Simulation summary

We ran DFT-PBEsol on BeMgCd$_{2}$Te$_{3}$Se [Cm] and found that its m$_{h}$* (harmonic average over directions) is 0.308 m_0, its VRH shear modulus G is 17.68 GPa, its polycrystalline Young's modulus (Hill) is 47.04 GPa, its frequency of the highest optical mode at Γ in the computed cell is 418.1 cm⁻¹, its mixing enthalpy with respect to P$\bar{4}$2m BeMgCd$_{2}$Te$_{4}$ and P$\bar{4}$2m BeMgCd$_{2}$Se$_{4}$ is 11.93 meV/atom and its Poisson's ratio from the Hill-averaged bulk and shear moduli is 0.330.
We ran HSEsol on TiPdAu [I4mm] (-1% biaxial strain in the (110) plane) and found that its average volume per atom is 15.2 Å³/atom.
We ran optB88-vdW on GaSbO$_{4}$ [C2/m] and found that its calculated VBM–CBM gap is 1.51 eV.
We ran r2SCAN+D3(BJ) on O1-NiO$_{2}$ [P$\bar{3}$m1] (+4.5% shear strain between [11-20] and [0001]) (remark: without LO-TO splitting) and found that its highest phonon wavenumber at q = 0 (without LO–TO splitting) is 682 cm⁻¹.
We ran DFT-r2SCAN on triclinic CaGe$_{2}$O$_{5}$ (-1% biaxial strain in the (100) plane) and found that its strain-induced change in total energy is 2.200 meV/atom and its average in-plane stress (σ$_{xx}$ + σ$_{yy}$)/2 (tensile > 0) is -3.130 GPa.
When SrMn2Bi2 [P-3m1] is calculated with DFT-PBEsol (remark: not the ground state), the compression modulus is 27 GPa.
When ordered Mg$_{0.25}$Zn$_{0.75}$Se$_{0.5}$Te$_{0.5}$ [P3m1] (at 8 GPa) is calculated with DFT-HSE06, the minimum optical phonon frequency ω$_{min}$ at the Γ point (imaginary modes negative) is 12.99 cm⁻¹.
When Ga$_{4}$AlBP$_{6}$ [P3m1] is calculated with DFT-PBEsol (remark: doubtful), the average electronic part of the relative permittivity is 10.35, the lattice thermal conductivity (κ$_{xx}$ + κ$_{yy}$ + κ$_{zz}$)/3 at 300 K is 17.79 W/(m K), the lattice thermal conductivity perpendicular to the c axis at 300 K is 19.72 W/(m K), the phonon thermal conductivity along the c-axis at 300 K is 13.91 W/(m K), the isotropic average of the lattice thermal conductivity tensor at 300 K in the absence of isotopic disorder is 18.26 W/(m K) and the direction-averaged n(0) is 3.217.